Computed values

- magnesium titanate (MgTiO3) (P4mm, No. 99): DFT-LDA computed Eg 2.88 eV [expt.: MgTiO3 (R-3): band gap 3.7 eV (298 K)]
- SnMn6GeC2 (P4/mmm, No. 123): SevenNet-0 (machine-learned potential) (remark: without LO-TO splitting) highest phonon wavenumber at q = 0 (without LO–TO splitting) 691 1/cm
- GaLa6Mg (P4/mmm, No. 123): PET-OMAD-S (machine-learned potential) G_VRH 12.73 GPa, VRH Young's modulus 34.05 GPa, C11 49.85 GPa, C12 30.59 GPa, C13 25.63 GPa, C33 50.11 GPa
- ScYSi2O7 (C2, No. 5): DFT (r2SCAN) ΔEf -3.48 eV/atom